PET-OMat-S (machine-learned potential) run on rock-salt ScS (Fm-3m, No. 225) finished: longitudinal speed of sound in a polycrystal = 6.471 km/s, transverse speed of sound in a polycrystal = 3.329 km/s, elastic Debye temperature = 425.1 K